First-principles data

Calculations on rhombohedral AlGa$_{5}$N$_{6}$ in R3 with GAM yield a hole eff. mass (directional harmonic avg.) of 0.468 m0.
With DD-r2SCANH, we obtain for rhombohedral Zn$_{3}$Ga$_{2}$Se$_{6}$ in R3 (uniaxial strain ∥ [0001]: +2%) a theoretical lowest direct bandgap of 2.602 eV.
Calculations on monoclinic Sc$_{2}$V$_{2}$O$_{7}$ in C2/m with SOGGA yield a net magnetization of 0.2 Bohr magnetons per atom.
Calculations on BeAg2SiS4 in I-42m with PBEsol yield a theoretical bandgap energy of 1.6 eV.